DFT results

Crystal & Space group & Functional & CBM effective mass [mₑ] \\
\hline
MgIn$_2$F$_4$ (magnesium indium fluoride) & I4/mmm, #139 & r2SCAN & 0.41 \\
ordered Ba$_{0.5}$Sr$_{0.5}$ClF & P4mm, #99 & r2SCAN & 0.59 \\
C$_5$H$_4$MgN$_2$O$_5$ & P2$_1$, #4 & r2SCAN+rVV10 & 8.40 \\
C$_4$H$_4$Br$_2$O$_4$ & P2$_1$/c, #14 & r2SCAN+rVV10 & 4.20 \\